{"compound": "trigonal La3BiSe2", "space_group": "P-3m1", "system": "selenium-site sulfur, site fraction 1/8", "method": "WC", "remark": "doubtful: it includes the strain energy of another functional's geometry", "substitution energy [eV]": -0.49}
{"compound": "MgCdSSe", "space_group": "P3m1", "system": "As substituting for S (site 3 of 3), 1 in 9", "method": "DFT-PBEsol", "substitution energy [eV]": 3.12}
{"compound": "trigonal Ti2W4CN5", "space_group": "P3m1", "system": "carbon-site boron, site fraction 1/4", "method": "MACE-MPA-0 (machine-learned potential)", "substitution energy [eV]": 1.01}
{"compound": "hexagonal Ti6RuAlC4", "space_group": "P-6m2", "system": "aluminum-site silicon, site fraction 1/4", "method": "DFT-HSE06", "substitution energy [eV]": -0.33}
{"compound": "Y5NiPb3", "space_group": "P63/mcm", "system": "Au substituting for Ni, 1 in 4", "method": "MACE-MPA-0 (machine-learned potential)", "substitution energy [eV]": -0.86}
{"compound": "Pt3Al", "space_group": "P4/mbm", "system": "In substituting for Al, 1 in 8", "method": "MACE-MPA-0 (machine-learned potential)", "substitution energy [eV]": 1.72}
{"compound": "tetragonal Cs3KS2", "space_group": "P-4m2", "system": "sulfur-site oxygen, site fraction 1/8", "method": "DFT-r2SCAN", "substitution energy [eV]": 0.66}
{"compound": "Mg3RhAg", "space_group": "C2/c", "system": "Cd substituting for Mg (next to 2 Ag, 9 Mg and 3 Rh), 1 in 18", "method": "DFT-PBEsol", "substitution energy [eV]": 0.12}
{"compound": "L12-ordered Au3Cu", "system": "copper-site iron, site fraction 1/8", "method": "DFT-r2SCAN", "substitution energy [eV]": 0.66}
{"compound": "tetragonal BaLaSb", "space_group": "I4/mmm", "system": "antimony-site tin, site fraction 1/10", "method": "MACE-MPA-0 (machine-learned potential)", "substitution energy [eV]": 0.87}
{"compound": "Cr3Si-type Mo3Si", "system": "silicon-site vanadium, site fraction 1/8", "method": "DFT-HSE06", "remark": "doubtful: it includes the strain energy of another functional's geometry", "substitution energy [eV]": 1.66}
{"compound": "Fr2KAlCl6", "space_group": "Fm-3m", "system": "Cs substituting for K, 1 in 4", "method": "mBEEF", "remark": "doubtful: it includes the strain energy of another functional's geometry", "substitution energy [eV]": 0.34}
{"compound": "InGa2", "space_group": "Fd-3m", "system": "Sn substituting for Ga, 1 in 16", "method": "DFT-PBEsol", "remark": "doubtful", "substitution energy [eV]": 0.03}
{"compound": "orthorhombic NbPtB", "space_group": "Cmcm", "system": "boron-site carbon, site fraction 1/10", "method": "r2SCAN+D3(BJ)", "substitution energy [eV]": 1.72}
{"compound": "B2 YZn", "space_group": "Pm-3m", "system": "zinc-site gallium, site fraction 1/16", "method": "DFT-r2SCAN", "substitution energy [eV]": -0.66}
{"compound": "hexagonal In3GaSe4", "space_group": "P-6m2", "system": "selenium-site sulfur (site 1 of 4), site fraction 1/24", "method": "r2SCAN+D4", "substitution energy [eV]": -0.09}